{"formula": "V₄WMo", "sg": "F4̄3m", "xc": "r2SCAN", "electrons per atom (filled shells, V 3d)": 4.0, "band centre from the Fermi level (filled shells, V 3d) [eV]": -1.84, "electrons per atom (filled shells, W 5d)": 4.9, "band centre from the Fermi level (filled shells, W 5d) [eV]": -2.35, "electrons per atom (filled shells, Mo 4d)": 5.2, "band centre from the Fermi level (filled shells, Mo 4d) [eV]": -2.35}
{"formula": "Hf₄CoGe", "sg": "I422", "xc": "r2SCAN", "electrons per atom (filled shells, Ge 4p)": 3.2, "band centre from the Fermi level (filled shells, Ge 4p) [eV]": -3.38}
{"formula": "BiTaW₂O₁₀", "sg": "Amm2", "xc": "r2SCAN", "electrons per atom (filled shells, W 5d)": 3.0, "band centre from the valence band top (filled shells, W 5d) [eV]": -5.77, "electrons per atom (filled shells, O 2p)": 4.8, "band centre from the valence band top (filled shells, O 2p) [eV]": -3.75}
{"formula": "Ti₆Al₂Ge", "sg": "P6̄2m", "xc": "r2SCAN", "electrons per atom (filled shells, Ti 3d)": 2.9, "band centre from the Fermi level (filled shells, Ti 3d) [eV]": -1.32, "electrons per atom (filled shells, Al 3p)": 2.6, "band centre from the Fermi level (filled shells, Al 3p) [eV]": -2.28, "electrons per atom (filled shells, Ge 4s)": 1.4, "band centre from the Fermi level (filled shells, Ge 4s) [eV]": -9.24}
{"formula": "Fe₅B₃", "sg": "I4/mcm", "xc": "r2SCAN", "electrons per atom (filled shells, Fe 3d)": 6.7, "band centre from the Fermi level (filled shells, Fe 3d) [eV]": -3.21, "electrons per atom (filled shells, B 2p)": 2.8, "band centre from the Fermi level (filled shells, B 2p) [eV]": -4.92}
{"formula": "ZnGa12Al6", "sg": "R-3", "xc": "r2SCAN", "electrons per atom (filled shells, Zn 3d)": 9.9, "band centre from the Fermi level (filled shells, Zn 3d) [eV]": -7.88, "electrons per atom (filled shells, Ga 4s)": 1.2, "band centre from the Fermi level (filled shells, Ga 4s) [eV]": -5.98, "electrons per atom (filled shells, Ga 4p)": 2.0, "band centre from the Fermi level (filled shells, Ga 4p) [eV]": -3.94}
{"formula": "FrCuInF₆", "sg": "Imma", "xc": "r2SCAN", "electrons per atom (filled shells, F 2p)": 5.6, "band centre from the valence band top (filled shells, F 2p) [eV]": -4.23}
{"formula": "Sr₂RhAgN", "sg": "P4/mmm", "xc": "r2SCAN", "electrons per atom (filled shells, Rh 4d)": 8.1, "band centre from the Fermi level (filled shells, Rh 4d) [eV]": -2.67, "electrons per atom (filled shells, Ag 4d)": 9.9, "band centre from the Fermi level (filled shells, Ag 4d) [eV]": -5.00, "electrons per atom (filled shells, N 2p)": 4.3, "band centre from the Fermi level (filled shells, N 2p) [eV]": -4.27}
{"formula": "Sc2Mo4Al3C3", "sg": "C2/c", "xc": "r2SCAN", "electrons per atom (filled shells, C 2p)": 3.1, "band centre from the Fermi level (filled shells, C 2p) [eV]": -4.68}
{"formula": "Ca₃EuV₄O₁₂", "sg": "Pm", "xc": "r2SCAN+U", "electrons per atom (filled shells, Eu 5d)": 1.0, "band centre from the Fermi level (filled shells, Eu 5d) [eV]": -4.83, "electrons per atom (filled shells, Eu 4f)": 6.5, "band centre from the Fermi level (filled shells, Eu 4f) [eV]": -0.80, "electrons per atom (filled shells, V 3d)": 3.0, "band centre from the Fermi level (filled shells, V 3d) [eV]": -4.12}
{"formula": "Ca₃AuSn₃Bi₂", "sg": "P6̄2m", "xc": "r2SCAN+rVV10", "electrons per atom (filled shells, Au 5d)": 9.6, "band centre from the Fermi level (filled shells, Au 5d) [eV]": -5.25, "electrons per atom (filled shells, Sn 5s)": 1.7, "band centre from the Fermi level (filled shells, Sn 5s) [eV]": -7.03, "electrons per atom (filled shells, Sn 5p)": 3.0, "band centre from the Fermi level (filled shells, Sn 5p) [eV]": -2.93}
{"formula": "C₅H₆N₂O₃", "sg": "P2₁/c", "xc": "r2SCAN+rVV10", "electrons per atom (filled shells, N 2p)": 3.2, "band centre from the valence band top (filled shells, N 2p) [eV]": -4.83}
{"formula": "RbLuBeS₃", "sg": "Cmcm", "xc": "r2SCAN", "electrons per atom (filled shells, Rb 4p)": 6.0, "band centre from the valence band top (filled shells, Rb 4p) [eV]": -10.22, "electrons per atom (filled shells, Lu 5d)": 1.9, "electrons per atom (filled shells, Lu 4f)": 14, "band centre from the valence band top (filled shells, Lu 4f) [eV]": -3.57, "electrons per atom (filled shells, S 3p)": 4.8}
{"formula": "LuAlB₄", "sg": "Cmmm", "xc": "r2SCAN", "electrons per atom (filled shells, Lu 5d)": 2.2, "band centre from the Fermi level (filled shells, Lu 5d) [eV]": -4.72, "electrons per atom (filled shells, Lu 4f)": 14, "band centre from the Fermi level (filled shells, Lu 4f) [eV]": -4.96, "electrons per atom (filled shells, Al 3p)": 1.5, "band centre from the Fermi level (filled shells, Al 3p) [eV]": -7.21}
{"formula": "Pd₄AlSn", "sg": "Pnma", "xc": "r2SCAN", "electrons per atom (filled shells, Pd 4d)": 9.4, "band centre from the Fermi level (filled shells, Pd 4d) [eV]": -3.02, "electrons per atom (filled shells, Al 3p)": 2.0, "band centre from the Fermi level (filled shells, Al 3p) [eV]": -3.72, "electrons per atom (filled shells, Sn 5s)": 1.3, "band centre from the Fermi level (filled shells, Sn 5s) [eV]": -8.01}
{"formula": "Nb₂WCr", "sg": "P4/mmm", "xc": "r2SCAN", "electrons per atom (filled shells, Nb 4d)": 4.2, "band centre from the Fermi level (filled shells, Nb 4d) [eV]": -2.14, "electrons per atom (filled shells, W 5d)": 5.0, "band centre from the Fermi level (filled shells, W 5d) [eV]": -2.11, "electrons per atom (filled shells, Cr 3d)": 5.1, "band centre from the Fermi level (filled shells, Cr 3d) [eV]": -1.49}
{"formula": "C₁₀H₁₃N₃O", "sg": "P1̄", "xc": "r2SCAN+rVV10", "electrons per atom (filled shells, N 2p)": 3.7, "band centre from the valence band top (filled shells, N 2p) [eV]": -4.81}
{"formula": "La₂In₂Sn", "sg": "Cmcm", "xc": "r2SCAN", "electrons per atom (filled shells, In 5p)": 2.2, "band centre from the Fermi level (filled shells, In 5p) [eV]": -2.31, "electrons per atom (filled shells, Sn 5s)": 1.3, "band centre from the Fermi level (filled shells, Sn 5s) [eV]": -7.41, "electrons per atom (filled shells, Sn 5p)": 2.9, "band centre from the Fermi level (filled shells, Sn 5p) [eV]": -2.08}
{"formula": "LiCr₂(PO₄)₃", "sg": "Cc", "xc": "r2SCAN+U", "electrons per atom (filled shells, Cr 3d)": 3.9, "band centre from the valence band top (filled shells, Cr 3d) [eV]": -3.46, "electrons per atom (filled shells, P 3p)": 1.0, "band centre from the valence band top (filled shells, P 3p) [eV]": -5.69, "electrons per atom (filled shells, O 2p)": 5.0, "band centre from the valence band top (filled shells, O 2p) [eV]": -3.48}
{"formula": "Y₃Pd₂AgIn₃", "sg": "P6̄2m", "xc": "r2SCAN", "electrons per atom (filled shells, In 5s)": 1.2, "band centre from the Fermi level (filled shells, In 5s) [eV]": -5.80, "electrons per atom (filled shells, In 5p)": 2.4, "band centre from the Fermi level (filled shells, In 5p) [eV]": -2.29}
{"formula": "Fe₂Co₃Al", "sg": "Cmmm", "xc": "r2SCAN", "electrons per atom (filled shells, Fe 3d)": 6.6, "band centre from the Fermi level (filled shells, Fe 3d) [eV]": -3.29, "electrons per atom (filled shells, Co 3d)": 7.9, "band centre from the Fermi level (filled shells, Co 3d) [eV]": -2.38, "electrons per atom (filled shells, Al 3p)": 2.6, "band centre from the Fermi level (filled shells, Al 3p) [eV]": -4.12}
{"formula": "Ba2AlO3F", "sg": "P4/nmm", "xc": "r2SCAN", "electrons per atom (filled shells, Ba 5p)": 5.8, "band centre from the valence band top (filled shells, Ba 5p) [eV]": -11.08, "electrons per atom (filled shells, Al 3p)": 0.7, "band centre from the valence band top (filled shells, Al 3p) [eV]": -3.83, "electrons per atom (filled shells, O 2p)": 5.3, "band centre from the valence band top (filled shells, O 2p) [eV]": -2.12}
{"formula": "OsAsTe", "sg": "P2₁/c", "xc": "r2SCAN", "electrons per atom (filled shells, Os 5d)": 7.1, "band centre from the valence band top (filled shells, Os 5d) [eV]": -2.35, "electrons per atom (filled shells, As 4s)": 1.7, "band centre from the valence band top (filled shells, As 4s) [eV]": -11.14, "electrons per atom (filled shells, As 4p)": 3.4, "band centre from the valence band top (filled shells, As 4p) [eV]": -3.61}
{"formula": "CsCuHfTe₃", "sg": "P2₁/m", "xc": "r2SCAN+rVV10", "electrons per atom (filled shells, Cs 5p)": 6.0, "band centre from the valence band top (filled shells, Cs 5p) [eV]": -9.53, "electrons per atom (filled shells, Cu 3d)": 9.8, "band centre from the valence band top (filled shells, Cu 3d) [eV]": -2.70, "electrons per atom (filled shells, Hf 5d)": 2.8, "electrons per atom (filled shells, Te 5s)": 1.8}
{"formula": "La₂In₃Ga", "sg": "Pmm2", "xc": "r2SCAN", "electrons per atom (filled shells, La 5d)": 2.0, "band centre from the Fermi level (filled shells, La 5d) [eV]": -1.56, "electrons per atom (filled shells, La 4f)": 0.1, "band centre from the Fermi level (filled shells, La 4f) [eV]": -1.25, "electrons per atom (filled shells, In 5s)": 1.0, "band centre from the Fermi level (filled shells, In 5s) [eV]": -6.08}
{"formula": "MgSnP₁₄", "sg": "Pnma", "xc": "r2SCAN", "electrons per atom (filled shells, Sn 5s)": 1.8, "band centre from the valence band top (filled shells, Sn 5s) [eV]": -5.33, "electrons per atom (filled shells, Sn 5p)": 2.0, "band centre from the valence band top (filled shells, Sn 5p) [eV]": -2.71, "electrons per atom (filled shells, P 3p)": 3.4, "band centre from the valence band top (filled shells, P 3p) [eV]": -3.77}
{"formula": "Ca₂Co₂Rh₂IrB₄", "sg": "Fmmm", "xc": "r2SCAN", "electrons per atom (filled shells, B 2p)": 2.6, "band centre from the Fermi level (filled shells, B 2p) [eV]": -3.96}
{"formula": "La2Rh12Sb7", "sg": "P-3", "xc": "r2SCAN", "electrons per atom (filled shells, Sb 5s)": 1.5, "band centre from the Fermi level (filled shells, Sb 5s) [eV]": -10.58, "electrons per atom (filled shells, Sb 5p)": 3.2, "band centre from the Fermi level (filled shells, Sb 5p) [eV]": -4.38}
{"formula": "ErPdGa₂", "sg": "Cmcm", "xc": "r2SCAN", "electrons per atom (filled shells, Ga 4p)": 2.2, "band centre from the Fermi level (filled shells, Ga 4p) [eV]": -2.97}
{"formula": "TlCeSe₂", "sg": "R3̄m", "xc": "r2SCAN+rVV10", "electrons per atom (filled shells, Tl 6s)": 1.9, "band centre from the valence band top (filled shells, Tl 6s) [eV]": -5.14, "electrons per atom (filled shells, Tl 6p)": 0.9, "electrons per atom (filled shells, Ce 5d)": 1.7, "electrons per atom (filled shells, Ce 4f)": 1.2, "band centre from the valence band top (filled shells, Ce 4f) [eV]": -0.23}
{"formula": "Tl₂B₄O₅(OH)₄·H₂O", "sg": "P1̄", "xc": "r2SCAN", "electrons per atom (filled shells, Tl 6s)": 1.9, "band centre from the valence band top (filled shells, Tl 6s) [eV]": -2.22, "electrons per atom (filled shells, Tl 6p)": 0.5, "band centre from the valence band top (filled shells, Tl 6p) [eV]": -2.55, "electrons per atom (filled shells, H 1s)": 0.4, "band centre from the valence band top (filled shells, H 1s) [eV]": -6.50}
{"formula": "Cs₂SnGe₃O₉", "sg": "P6₃/m", "xc": "r2SCAN", "electrons per atom (filled shells, Cs 5p)": 5.9, "band centre from the valence band top (filled shells, Cs 5p) [eV]": -5.89, "electrons per atom (filled shells, Sn 5s)": 0.6, "band centre from the valence band top (filled shells, Sn 5s) [eV]": -6.57, "electrons per atom (filled shells, Sn 5p)": 0.9, "band centre from the valence band top (filled shells, Sn 5p) [eV]": -3.89}